Computed values

Within r2SCAN, Y on Al's site next to interstitial N in wurtzite AlN [P63mc] (charge -3, atom: N with 5 Al at 2.00 to 2.02 Å, 1 Y at 2.13 Å and 3 N at 2.28 to 2.39 Å, part of the defect) is found to have a ground-state Bader charge of N of -2.30 e and a change in N Bader charge relative to the perfect crystal of 0.10 e.

A B–Li defect pair (B_Ga–Liᵢ) in α-GaN (q = +1) was studied in r2SCAN, where its atoms-in-molecules (AIM) charge of one nitrogen atom 3.1 Å from the defect's center equals -1.62 e, its atoms-in-molecules (AIM) charge of one gallium atom 3.6 Å from the defect's center equals 1.59 e, its atoms-in-molecules (AIM) charge of one gallium atom 3.9 Å from the defect's center equals 1.61 e and its atoms-in-molecules (AIM) charge of one gallium atom 4.0 Å from the defect's center equals 1.61 e.